Relaxed structures from a DFT study of gaseous Y(vinyl)3; name: trivinylyttrium

They can include metastable forms and fragments. An ion may have rearranged or come apart. Learned potentials proposed many of the starting structures.

The neutral form of Y(vinyl)3 (6 C, 9 H and 1 Y atoms, singlet), relaxed in ωB97X-D3(BJ):
16
pbc="F F F"
Y 0.442 0.029 -0.028
C -0.981 -0.472 -2.187
C 0.258 0.03 -2.331
H -1.491 -0.549 -1.189
H -1.657 -0.832 -2.974
H 0.636 0.083 -3.36
C 0.568 -2.036 1.606
C 1.714 -1.519 1.126
H 0.441 -2.953 2.198
H -0.427 -1.534 1.468
H 2.626 -2.084 1.356
C -0.134 2.528 0.606
C -0.857 1.53 1.145
H 0.584 2.364 -0.241
H -0.165 3.595 0.866
H -1.557 1.817 1.939

The cation of Y(vinyl)3 (6 C, 9 H and 1 Y atoms, charge +1, doublet), relaxed in ωB97X-D3(BJ):
16
pbc="F F F"
Y 0.552 0.711 -0.029
C -0.626 -0.691 -1.677
C 0.576 -1.392 -1.524
H -1.401 -0.719 -0.893
H -0.987 -0.418 -2.672
H 1.195 -1.549 -2.415
C 0.591 -1.533 0.984
C 1.147 -1.787 -0.276
H 1.101 -1.864 1.892
H -0.491 -1.351 1.098
H 2.155 -2.215 -0.315
C -0.429 2.808 1.095
C -1.139 1.671 1.045
H 0.608 2.9 0.659
H -0.713 3.771 1.536
H -2.139 1.659 1.491

The anion of Y(vinyl)3 (6 C, 9 H and 1 Y atoms, charge -1, doublet), relaxed in ωB97X-D3(BJ):
16
pbc="F F F"
Y 1.017 0.289 -0.071
C -0.588 -0.748 -2.281
C 0.281 0.283 -2.325
H -0.739 -1.34 -1.355
H -1.212 -1.102 -3.121
H 0.354 0.791 -3.3
C 0.519 -1.993 2.03
C 1.092 -1.939 0.808
H 0.429 -2.91 2.642
H 0.087 -1.096 2.506
H 1.477 -2.912 0.45
C -0.408 2.779 0.475
C -0.467 1.639 1.193
H 0.2 2.852 -0.451
H -0.933 3.721 0.71
H -1.108 1.686 2.089
